Calculated properties

Compound & System & Theory & Remark & Log10 of the reaction probability per collision from the gas (300 °C, if the layer doesn't block it) \\
\hline
reaction chd* → cyclo[CH2CHCHCHCHCH]* + H* on Ru(0001) precovered with 1.3 dmpd per nm² & 1.59 nm² cell, chd: 1,3-cyclohexadiene, dmpd: 2,4-dimethylpentadienyl & harmonic transition-state theory on RPBE//rev-vdW-DF2 & any barrier to entering the layer is left out; may be too fast, as any rise to the separated fragments isn't counted & -4.5 \\
scission of surface-bound CH3OH into surface-bound CH3 and OH on Mo(110) predosed with O to 8.0 atoms/nm² & periodic surface cell of 1.12 square nanometres & harmonic transition-state theory on RPBE//rev-vdW-DF2 & any barrier to entering the layer is left out & -10.7 \\